[r²SCAN+rVV10] single Hf adatom at a close-packed step of Ni(100) (remark: this method missed its lab check on barriers; the adatom is metastable, as it's lower once it enters or rearranges the surface): hopping activation energy on the upper side of the step, on the terrace = 0.621 eV, barrier to adatom hopping along the ascending step edge, on the lower terrace side = 0.347 eV, step-down diffusion barrier via the hopping mechanism, relative to the upper-edge site = 1.503 eV, additional step-edge barrier for hopping down, taken as descent saddle energy minus terrace saddle energy = 1.198 eV, step-descent barrier by exchange, from the upper step edge = 0.625 eV, ΔE_ES for the exchange mechanism, E_TS(descent) − E_TS(terrace) = 0.320 eV
[r²SCAN+rVV10] single Zr adatom at a type-A step edge (square microfacet) of Pt(111) (remark: this method missed its lab check on barriers; the adatom is metastable, as it's lower once it enters or rearranges the surface; the slab's magnetism may be an artefact): hopping activation energy on the upper side of the step, on the terrace = 0.138 eV, barrier to adatom hopping along the ascending step edge, on the lower terrace side = 0.716 eV, step-descent barrier by exchange, from the upper step edge = 0.046 eV, ΔE_ES for the exchange mechanism, E_TS(descent) − E_TS(terrace) = -0.012 eV
[PBEsol] a single Ni adatom at a close-packed step of Al(100) (remark: the same calculation in r2SCAN+rVV10 missed its lab check on barriers; the adatom is metastable, as it's lower once it enters or rearranges the surface; it may sink or react before it hops): hopping activation energy on the upper side of the step, on the terrace = 1.804 eV, barrier to adatom hopping along the ascending step edge, on the lower terrace side = 0.886 eV, step-down diffusion barrier via the hopping mechanism, relative to the upper-edge site = 0.741 eV, additional step-edge barrier for hopping down, taken as descent saddle energy minus terrace saddle energy = -0.998 eV, step-descent barrier by exchange, from the upper step edge = 0.478 eV, ΔE_ES for the exchange mechanism, E_TS(descent) − E_TS(terrace) = -1.261 eV
[r²SCAN+rVV10] single Ti adatom at a type-A step edge (square microfacet) of Mg(0001) (remark: this method missed its lab check on barriers; the search for paths was incomplete; the adatom is metastable, as it's lower once it enters or rearranges the surface; a saddle lies slightly off the traced path): hopping activation energy on the upper side of the step, on the terrace = 0.103 eV, barrier to adatom hopping along the ascending step edge, on the lower terrace side = 0.305 eV, step-down diffusion barrier via the hopping mechanism, relative to the upper-edge site = 0.544 eV, additional step-edge barrier for hopping down, taken as descent saddle energy minus terrace saddle energy = 0.368 eV, step-descent barrier by exchange, from the upper step edge = 0.017 eV, ΔE_ES for the exchange mechanism, E_TS(descent) − E_TS(terrace) = -0.159 eV
[RPBE] single Au adatom at a close-packed step of Rh(100) (remark: the same calculation in r2SCAN+rVV10 missed its lab check on barriers): hopping activation energy on the upper side of the step, on the terrace = 0.474 eV, barrier to adatom hopping along the ascending step edge, on the lower terrace side = 0.299 eV, step-down diffusion barrier via the hopping mechanism, relative to the upper-edge site = 0.546 eV, additional step-edge barrier for hopping down, taken as descent saddle energy minus terrace saddle energy = 0.066 eV
[RPBE] single Mg adatom at a type-A step edge (square microfacet) of Zn(0001) (remark: the same calculation in r2SCAN+rVV10 missed its lab check on barriers): hopping activation energy on the upper side of the step, on the terrace = 0.013 eV, barrier to adatom hopping along the ascending step edge, on the lower terrace side = 0.045 eV, step-down diffusion barrier via the hopping mechanism, relative to the upper-edge site = 0.030 eV, additional step-edge barrier for hopping down, taken as descent saddle energy minus terrace saddle energy = -0.002 eV, step-descent barrier by exchange, from the upper step edge = 0.004 eV, ΔE_ES for the exchange mechanism, E_TS(descent) − E_TS(terrace) = -0.028 eV
[RPBE] single Bi adatom at a type-A step edge (square microfacet) of Ti(0001) (remark: the same calculation in r2SCAN+rVV10 missed its lab check on barriers): hopping activation energy on the upper side of the step, on the terrace = 0.029 eV, barrier to adatom hopping along the ascending step edge, on the lower terrace side = 0.183 eV, step-down diffusion barrier via the hopping mechanism, relative to the upper-edge site = 0.874 eV, additional step-edge barrier for hopping down, taken as descent saddle energy minus terrace saddle energy = 0.781 eV, step-descent barrier by exchange, from the upper step edge = 0.341 eV, ΔE_ES for the exchange mechanism, E_TS(descent) − E_TS(terrace) = 0.248 eV
[RPBE] single In adatom at a type-A step edge (square microfacet) of Re(0001) (remark: the same calculation in r2SCAN+rVV10 missed its lab check on barriers): hopping activation energy on the upper side of the step, on the terrace = 0.049 eV, barrier to adatom hopping along the ascending step edge, on the lower terrace side = 0.265 eV, step-down diffusion barrier via the hopping mechanism, relative to the upper-edge site = 0.108 eV, additional step-edge barrier for hopping down, taken as descent saddle energy minus terrace saddle energy = 0.157 eV, step-descent barrier by exchange, from the upper step edge = 0.796 eV, ΔE_ES for the exchange mechanism, E_TS(descent) − E_TS(terrace) = 0.845 eV